Simulation summary

We ran HSE06 on r2SCAN geometries on an In atom (bonded to 6 O; 3.97 Å from the defect) at an O vacancy with one H 4.2 Å away (charge -1; as H on metal; the missing O was bonded to 1 In and 2 Ga; the metals nearest to the vacant site are Zn at 1.7 Å, In at 1.8 Å, In at 2.3 Å, In at 2.4 Å and Ga at 3.5 Å) in amorphous mixed oxide of indium, gallium and zinc in the atomic proportions 4:1:1 (remark: such values missed their lab check, which had only other elements; a learned potential made the glass; metals trap two of the electrons, and in HSE06 such forms are almost never as stable as charge +1) and found that its ¹¹⁵In quadrupolar coupling constant C_Q is -190 MHz.
When CH3CH(CH3)OH* decomposition to CH3C(CH3)OH* + H* over Rh(111) in the presence of coadsorbed ethylcyclopentadienyl (EtCp) at 1.9 nm⁻² (1.57 nm² cell) is calculated with harmonic transition-state theory on RPBE//rev-vdW-DF2 (remark: any barrier to entering the layer is left out; may be too fast, as any rise to the separated fragments isn't counted), the log10(sr) at 300 °C, with sr the reactive sticking coefficient without blocking by the layer is -11.2.
We ran r2SCAN on HSE06 geometries on the point defect Y_Hf in HfO4Zr in Pc, monoclinic (polar orthorhombic phase, Hf and Zr in alternate (001) planes, charge 0, spin 1/2, about C1 symmetry, nucleus: O with 2 Hf at 2.13 to 2.21 Å, 1 Zr at 2.29 Å and 1 O at 2.36 Å, with the most spin) (remark: a lower, rearranged state exists; the defect's images may have set the spin's place) and found that its nuclear quadrupole coupling constant of ¹⁷O is -8.35 MHz and its spin-up minus spin-down electron count in the atom's Voronoi cell is 0.546 electrons.
When a vanadium substitutional in α-Ge (at the measured lattice, charge -1, spin 1, about Td symmetry, nucleus: Ge with 4 Ge at 2.44 to 2.45 Å, 6.19 Å from the atom with the most spin, mean of 12 alike) is calculated with DD-PBE0 on HSE06 geometries (remark: the isotropic part lacks core polarization), the a_iso(⁷³Ge) is 0.89 MHz and the ⁷³Ge anisotropic hf coupling A_aniso (A∥ = A_iso + 2A_aniso) is 0.08 MHz.
When the point defect N_O in zircon-type HfO4Si (net spin 0 μB at charge +1 and 1 μB at charge 0) is calculated with r²SCAN (remark: one charge is never the lowest (negative U); the same atoms are lower as another defect; the spin is unsure; a lower electronic state was found; one vibration describes it poorly; such values missed their lab check), the dimensionless Huang–Rhys coupling constant S for the defect relaxing in charge state +1 from its charge 0 geometry is 18, the ħΩ (charge +1, +1/0 configuration coordinate) is 62 meV, the dimensionless Huang–Rhys coupling constant S for the defect relaxing in charge state 0 from its charge +1 geometry is 130 and the ħΩ (charge 0, +1/0 configuration coordinate) is 35 meV.
We ran HSE06 on O_i-Zr_Hf in monoclinic HfO2 (charge +1, spin 1/2, about C1 symmetry, nucleus: O with 1 O at 1.37 Å, 1 Zr at 2.18 Å and 2 Hf at 2.58 to 2.78 Å, part of the defect and with the most spin) (remark: this charge is never the stable one; the sign means little, as η is near 1) and found that its nuclear quadrupole coupling constant of ¹⁷O is 14.6 MHz and its asymmetry parameter of the electric-field-gradient (EFG) tensor is 0.96.
When one impact of a neutral 50 eV Ar atom on reconstructed clean β-Si3N4(0001) (incident at 30° from the normal, on a line that passes 0.99 Å from N 1.7 Å below the top and 1.98 Å from Si 1.9 Å below the top, slab at 0 K, depths below the host's highest atom, negative above it) is calculated with r2SCAN molecular dynamics (remark: one trajectory, not a mean), the potential energy change ΔV at 0.8 fs along the trajectory is -0.03 eV, the potential energy change ΔV at 5 fs along the trajectory is 0.05 eV, the potential energy change ΔV at 9.2 fs along the trajectory is 0.43 eV, the potential energy change ΔV at 13.4 fs along the trajectory is 1.89 eV, the potential energy change ΔV at 17.6 fs along the trajectory is 6.85 eV and the potential energy change ΔV at 23.1 fs along the trajectory is 12.71 eV.
When V_Al-Zn_Al in wurtzite AlN in P63mc, hexagonal (charge 0, spin 1, about Cs symmetry, nucleus: Al with 4 N at 1.87 to 1.88 Å, 5.11 Å from the atom with the most spin, mean of 2 alike) is calculated with DD-PBE0 on HSE06 geometries (remark: the ground state is unsure; may be spin-contaminated), the aluminum-27 nuclear quadrupole coupling eQV_zz/h is 3.03 MHz and the spin-up minus spin-down electron count in the atom's Voronoi cell is 0.001 electrons.
When the 6-cation-layer rutile (P42/mnm) TiO2(110) slab in vacuum (2×1 cell, bare, doped with 1 Zr for Ti per 38 Å² cell, dopants in the outermost cation layer) is calculated with one-shot HSE06 on r2SCAN+rVV10 orbitals and geometries (remark: not checked against measurements; the k-mesh can miss a band edge), the E_vac − E_VBM at the surface closest to the dopants is 8.01 eV and the far-side ionization potential (IP) is 8.34 eV.
When the reaction Ni(CH2CHCH2)(Cp)* → Ni(CH2CHCH2)* + (Cp)* on Al/Ni-terminated NiAl(110) precovered with 2.1 CH3CH(CH2)CH3 per nm² (0.94 nm² cell) is calculated with harmonic transition-state theory on RPBE//rev-vdW-DF2 (remark: DFT didn't follow the whole path; may be too fast, as any rise to the separated fragments isn't counted), the log10(sr) at 300 °C, with sr the reactive sticking coefficient without blocking by the layer is -22.3.
We ran harmonic transition-state theory on r2SCAN+rVV10//rev-vdW-DF2 on Al(CH3)2Cl* → Al(CH3)Cl* + CH3* over IrAl(110) terminated by Al and Ir, CH2CHCH2 precoverage 2.9 nm⁻² (1.02 nm² cell) (remark: the same calculation in rev-vdW-DF2 missed its lab check on clean surfaces' barriers; no saddle, and the path may rise further; may be too fast, as any rise to the separated fragments isn't counted) and found that its log10 of the forward rate constant in s⁻¹ at 200 °C is 7.9, its log10 of the forward rate constant in s⁻¹ at 300 °C is 8.7, its log10 of the forward rate constant in s⁻¹ at 400 °C is 9.3 and its log10(sr) at 300 °C, with sr the reactive sticking coefficient without blocking by the layer is 0.0.
We ran r2SCAN ΔSCF on r2SCAN+rVV10 geometries on a C atom (bonded to 2 H, C and S) of intact adsorbed EtSH on pristine surface of amorphous Al2O3 (coverage 0.90 per nm²) (remark: not checked against measurements; one small patch, and a learned potential made the glass; at best metastable, as a reacted form is lower) and found that its C 1s core-level shift vs. C bonded to 2 H, C and S in gas-phase EtSH is 0.31 eV, its initial-state part of the C 1s shift (relative to C bonded to 2 H, C and S in gaseous EtSH) is 1.26 eV and its final-state (screening) part of the C 1s shift (relative to C bonded to 2 H, C and S in gaseous EtSH) is -0.95 eV.
When a 5-atom Pd cluster on bare TaC(100) (lowest flat-lying form) is calculated with r2SCAN+rVV10, the shortest intracluster Pd–Pd distance is 2.74 Å, the shortest bond length to surface C is 2.00 Å, the net atomic charge summed over the cluster, Bader method is -1.31 e, the sum of the Hirshfeld spin moments of the cluster atoms is 0.0 μ_B and the adhesion energy relative to the free cluster frozen in its supported geometry (positive = bound) is 14.05 eV.
We ran LAK ΔSCF on r2SCAN geometries on an O atom (neighbours Ga at 1.83 Å (which has 4 O), Zn at 1.90 Å (4 O), In at 2.18 Å (3 O); 2.27 Å from the defect) at an O vacancy holding one H (charge -1; as H on metal; the missing O was bonded to 1 In and 2 Ga; nearest metals Ga at 1.9 Å, Ga at 2.0 Å, In at 2.3 Å, In at 3.0 Å and Zn at 3.5 Å) in amorphous mixed oxide of indium, gallium and zinc in the atomic proportions 2:1:1 (remark: not checked against measurements; a learned potential made the glass; it may ionize in a larger cell; metals trap two of the electrons, and in HSE06 such forms are almost never as stable as charge +1; without the cell's charged background, about 0.2 eV higher per unit of positive charge) and found that its core-electron binding energy shift ΔCEBE of O 1s from the O mean in the defect-free film is -0.24 eV.
When a Ta atom (bonded to 5 N, and to O of the surface) of intact adsorbed Ta(NMe2)5 on bare monoclinic ZrO2(-111) (coverage 0.75 per nm²) is calculated with PBEsol ΔSCF on r2SCAN+rVV10 geometries (remark: its lab check passed, but had no case like this; partly dissociated, with a bond stretched by over 18%; its calibration, in a metal, may not carry over; less sure for a transition metal in a compound), the binding energy Eb of the tantalum 4f7/2 level with respect to the vacuum level of the surface without adsorbates (calibrated to one measured line) is 29.69 eV.
When H_i-S_P in zinc blende GaP in F-43m, cubic (charge 0, C3v symmetry, local vibrational mode: the highest of 3 found about its light atoms, mainly a stretch of Ga-H) is calculated with r²SCAN, the Δω_harm (H→D at the defect) is -490.1 cm-1 and the harmonic isotopic frequency ratio ω_H/ωD (D substituted for the H atom of the defect) is 1.407.